TaRuN (space group P4/nmm), (100) surface, 6.0 Å film by PBE → specific surface energy 2.59 J/m^2
(11-20) trigonal B3N2P surface (space group P3m1), 4.1 Å thick layer by PBE (remark: doubtful: it includes the strain energy of another functional's geometry) → specific surface energy 1.00 J/m^2
(001) monoclinic ordered Hf0.5Ti0.5O2 surface (space group P2/c), 5.1 Å thick layer by PBE → specific surface energy 1.04 J/m^2
(111) L12 Ni3Mn surface, 4.0 Å thick layer by PBE (remark: doubtful: it includes the strain energy of another functional's geometry) → specific surface energy 1.95 J/m^2
(11-20) rhombohedral PdPtTe2 surface (space group R3m), 4.0 Å thick layer by PBEsol → specific surface energy 0.64 J/m^2
(0001) hexagonal Na3Bi surface (space group P63/mmc), 19.3 Å thick layer by SevenNet-l3i5 (machine-learned potential) → specific surface energy 0.20 J/m^2
(110) tetragonal TiVCN surface (space group P4/mmm), 4.1 Å thick layer by PET-MAD-S 1.6 (machine-learned potential) → specific surface energy 1.54 J/m^2
(010) orthorhombic CaZrS3 surface (space group Pnma), 5.5 Å thick layer by r2SCAN+D3(BJ) (remark: doubtful: it includes the strain energy of another functional's geometry) → specific surface energy 1.14 J/m^2